Calculated properties

Within r²SCAN, Ba2Sb (space group I4/mmm) (remark: doubtful) is found to have a density of states N(E) averaged over approximately EF ± 0.4 eV of 0.543 states/eV per atom. Within LDA, Ga2InSbTe6 (space group No. 8) is found to have an average volume per atom of 29.5 Å^3/atom. Mg2C3 (space group Pnnm) (+2.25% shear strain between [001] and [010]) was studied in HSE06, where its theoretical band gap Eg equals 2.45 eV. Nowotny–Juza lithium zinc nitride was studied in LDA, where its lowest q = 0 optical phonon frequency ν_opt (minus sign if imaginary) equals 349.9 cm-1. Within r²SCAN, MgZnTiSnO6 (space group No. 146) is found to have a crystallographic density Dx of 5.386 g/cm^3, a ⟨dNN⟩ of 1.955 Å, a lattice parameter a of 5.181 Å, a c of 14.01 Å, a mean Zn–neighbor distance (3 nearest neighbors) of 1.983 Å and a mean Mg–neighbor distance (3 nearest neighbors) of 2.091 Å. Ba2NiSeO6 (space group Fm-3m) was studied in PBEsol+DMFT (remark: not the ground state), where its theoretical band gap Eg equals 1.13 eV. Within GLLB-SC, Zn4As2IBr (space group No. 82) (+1.6% biaxial strain in the (100) plane, other dimensions held) is found to have a theoretical smallest valence-to-conduction band gap at the same k-point of 2.103 eV. Within HSE06, CsLiAg2Te2 (space group No. 164) is found to have a theoretical band gap Eg of 1.48 eV. LuAl2Ga2N5 (space group No. 160) was studied in MGGAC, where its direction-averaged hole mass mh (harmonic mean) equals 0.750 m0. HfTa2N (space group No. 129) was studied in HSE06, where its theoretical band gap Eg equals 0.00 eV. Within SCAN, MgAgAl4 (space group No. 12) (+2.4% biaxial strain in the (001) plane) is found to have a density of states N(E) averaged over approximately EF ± 0.2 eV of 0.351 states/eV per atom. Within HISS, Sc3Ir2Zn (space group No. 123) is found to have a lowest q = 0 optical phonon frequency ν_opt (minus sign if imaginary) of 93.95 cm-1.